{"formula": "GeBi₂Te₄", "case": "nanosheet, uniaxial ΔL/L0 = +1% along the in-plane direction orthogonal to a shortest lattice vector", "xc": "GGA-PBE", "computed band gap [eV]": 0.27}
{"formula": "Al₂CS", "sg": "R3m", "xc": "GGA-PBE", "C13 [GPa]": 30.37, "C33 [GPa]": 140.3, "C44 [GPa]": 42.30}
{"formula": "TaNbO₅", "sg": "Pm", "case": "uniaxial strain ∥ [001]: -1%", "xc": "LDA", "remark": "doubtful", "conduction-band effective mass [m_e]": 0.60}
{"formula": "AlOCl", "sg": "Pmmn", "case": "under uniaxial strain of +2% in the [100] direction, other dimensions fixed", "xc": "MACE-MPA-0+D3(BJ) (machine-learned potential)", "remark": "without LO-TO splitting", "highest Γ-point phonon frequency [cm⁻¹]": 762}